Calculations on Mg6GeO8 (Fm-3m) (+1.6% biaxial strain in the (001) plane, other dimensions held) with HSE06+BSE yield a refractive index at λ = 589 nm from the Bethe–Salpeter equation of 1.831.
With r2SCAN, we obtain for Hf4N (Cmce) (at p = 2.5 GPa) a longest N–neighbour distance in the first coordination sphere of 2.219 angstrom and a dilatation ΔV/V of -1.672 %.
With LDA, we obtain for IrCo5Ag2 (Amm2) (+1% uniaxial strain parallel to [001]) a net magnetization of 1.15 μB/atom.
With rVV10, we obtain for C4H10Br2CuN10 (P-1) a formation energy from the elements of -0.07 eV per atom.
Calculations on BaCaZnP2 (Cmc21) with PET-OMat-S (machine-learned potential) yield an arithmetic mean of the Voigt and Reuss shear moduli of 31.06 GPa, a Hill-averaged Young's modulus of 76.51 GPa, a Poisson's ratio from the Hill-averaged bulk and shear moduli of 0.232, a longitudinal wave velocity of the polycrystalline aggregate of 4.717 km s⁻¹, an aggregate shear-wave velocity V_S of 2.787 km s⁻¹ and a Debye temperature from elastic wave velocities of 313.1 K.
Calculations on Sc4In3N7 (I4/mmm) (-1% equibiaxial strain in (001)) with PBEsol yield a calculated min. direct gap of 0.460 eV.
Calculations on PtCoCu2Al6 (P3m1) with MACE-MPA-0 (machine-learned potential) yield a K_0 of 135 GPa.
With Stillinger-Weber (force field), we obtain for Cd5ZnSSe5 (P3m1) (-1% equibiaxial strain in (0001)) a strain energy E_s of 2.064 meV per atom and a mean in-plane stress (negative in compression) of -1.279 GPa.
Calculations on InGaMgO4 (R3m) with MACE-MPA-0 (machine-learned potential) yield a formation energy from the elements of -2.15 eV per atom.
With r2SCAN, we obtain for Zr2GeC MAX phase (P63/mmc) a calculated band gap of 0.00 eV.
With SevenNet-l3i5 (machine-learned potential), we obtain for Mn4GaSn (Cmmm) (remark: doubtful: it relaxed to a cell whose proportions differ from the given one's by over 8%) an arithmetic mean of the Voigt and Reuss shear moduli of 50.44 GPa, a Hill-averaged Young's modulus of 130.7 GPa, a Poisson's ratio from the Hill-averaged bulk and shear moduli of 0.295, a longitudinal wave velocity of the polycrystalline aggregate of 4.603 km s⁻¹, an aggregate shear-wave velocity V_S of 2.482 km s⁻¹ and a Debye temperature from elastic wave velocities of 343.9 K.
With HSE06+D3(BJ), we obtain for Sb2Ga2Se3Te3 (P2/m) (sheared by +3.6% between the [010] and [100] axes) a calculated band gap of 0.00 eV.
With HSE06+D3, we obtain for C2HgN2Se2 (P21/c) (-3% uniaxial strain parallel to [010]) a calculated min. direct gap of 3.348 eV, a strain energy E_s of 0.882 meV per atom and a uniaxial normal stress (compression negative) of -0.338 GPa.
Calculations on Pb2GeBr6 (R-3m) with r2SCAN+rVV10 yield a V/N of 33.0 Å3/atom.
Calculations on Rb2VSeCl5 (I4mm) with HSE06 yield a formation energy from the elements of -1.46 eV per atom.
With rSCAN, we obtain for MgC2 (P42/mnm) (remark: doubtful) a hole effective mass (harmonic mean over directions) of 1.426 m₀.
With PBEsol, we obtain for Au3Cu4In2 (C2/m) a density of states N(E) averaged over approximately E_F ± 0.2 eV of 0.291 states/eV per atom.
Calculations on Ir3Ga (Fm-3m) with LAK yield a net magnetization of 0.73 μB/atom.
Calculations on SrBi2S4 (R-3m) (fixed CaBi2S4 cell) with HSE06+D3(BJ) yield a calculated min. direct gap of 1.575 eV.
With r2SCAN, we obtain for Zn5In2O8 (I-4m2) a V/N of 13.5 Å3/atom.
Calculations on MgBePbSiAs4 (C2) with PET-MAD-S 1.6+D3(BJ) (machine-learned potential) (remark: without LO-TO splitting) yield a maximum zone-center phonon frequency (no LO-TO splitting) of 514 cm-1.
Calculations on BaIn2Te4 (I422) with PBEsol yield a V/N of 36.1 Å3/atom.
With QSGW, we obtain for NaP3O8 (C2/m) a calculated band gap of 9.46 eV.
Calculations on Zr2WSi2 (P4/mbm) with HSE06 yield a density of states N(E) averaged over approximately E_F ± 0.2 eV of 0.239 states/eV per atom.